First-principles data

| formula | space group | case | theory | remark | substitution energy [eV] |
|---|---|---|---|---|---|
| LaPdSi | P63/mmc | arsenic substituting for silicon (As_{Si}), 1 out of 8 | r²SCAN | - | -1.31 |
| Ti2WMoC3 | P1 | Cr substituting for Ti (site 2 of 2), 1 in 8 | HSE06 | doubtful: it includes the strain energy of another functional's geometry | 3.63 |
| RuNi4Al5 | P4/mmm | Ga substituting for Al (site 3 of 3), 1 in 20 | HSE06 | - | 0.53 |
| chalcopyrite cadmium tin diarsenide | I-42d | rhodium substituting for cadmium (Rh_{Cd}), 1 out of 8 | PET-MAD-S 1.6 (machine-learned potential) | - | 1.04 |
| stannite CZGeSe | - | indium substituting for zinc (In_{Zn}), 1 out of 4 | GGA-PBEsol | - | 0.64 |
| tantalum diboride (TaB2) | P-3m1 | barium substituting for tantalum (Ba_{Ta}), 1 out of 18 | MACE-MPA-0 (machine-learned potential) | - | 7.65 |
| HfNb2Ti3C6 | C2/m | Cl substituting for C (site 2 of 2), 1 in 18 | r²SCAN+SOC | doubtful: it includes the strain energy of another functional's geometry | 1.23 |
| Cu2ZnO4 | R3m | gold substituting for zinc (Au_{Zn}) (6-fold site), 1 out of 4 | GGA-PBEsol | - | 3.21 |
| AgHgSBr | Pmma | arsenic substituting for sulfur (As_{S}), 1 out of 8 | HSE06 | doubtful: it includes the strain energy of another functional's geometry | 1.51 |
| Hf5Te4 | I4/m | In substituting for Hf (13-fold site), 1 in 15 | vdW-DF-cx | doubtful: it includes the strain energy of another functional's geometry | 1.70 |
| SrMgSc2Au4 | R-3m | hafnium substituting for scandium (Hf_{Sc}), 1 out of 8 | r²SCAN+SOC | doubtful: it includes the strain energy of another functional's geometry | 0.84 |
| FeCo7Ni4 | Cm | copper substituting for nickel (Cu_{Ni}) (next to 3 Co, 2 Fe and 7 Ni), 1 out of 12 | GGA-PBEsol | - | 0.33 |
| NbRh | P4/mmm | manganese substituting for niobium (Mn_{Nb}), 1 out of 16 | r²SCAN+rVV10 | - | 0.71 |
| PbSnS2 | P21/c | aluminum substituting for lead (Al_{Pb}), 1 out of 8 | rVV10 | doubtful | 0.05 |
| MnNi3S4 | P-43m | selenium substituting for sulfur (Se_{S}), 1 out of 16 | MS-PBEl | doubtful: it includes the strain energy of another functional's geometry | 0.21 |
| Ti4WCo3 | P4/mmm | Zr substituting for Ti (next to 4 Co, 6 Ti and 4 W), 1 in 16 | BEEF-vdW | doubtful: it includes the strain energy of another functional's geometry | 0.56 |
| La7Bi3N2 | I4/mmm | phosphorus substituting for bismuth (P_{Bi}) (9-fold site), 1 out of 6 | HSE06 | doubtful: it includes the strain energy of another functional's geometry | 0.09 |
| Ba2WO5 | Pnma | P substituting for O (site 3 of 4), 1 in 20 | r²SCAN+D3(BJ)-ATM | - | 6.76 |
| orthorhombic BeSiN2 | Pna21 | Co substituting for Si, 1 in 8 | PET-OMat-S (machine-learned potential) | - | 5.83 |
| K3NaZn2Sn2 | Pm | Sr substituting for K (site 3 of 3), 1 in 12 | HSE06 | - | -0.30 |
| MgPb2SnSe4 | P-1 | Cl substituting for Se (next to 1 Mg, 3 Pb and 2 Sn), 1 in 16 | PET-OMat-S (machine-learned potential) | - | -0.70 |
| rocksalt stannous telluride | - | nitrogen substituting for tellurium (N_{Te}), 1 out of 16 | LDA | - | 1.94 |
| Mg3Cd4Se2Te5 | P1 | mercury substituting for cadmium (Hg_{Cd}) (site 1 of 4), 1 out of 8 | GGA-PBEsol | - | 0.52 |
| Zn2Sn2PSb3 | C2 | In substituting for Zn, 1 in 8 | SOGGA | doubtful: it includes the strain energy of another functional's geometry | 0.38 |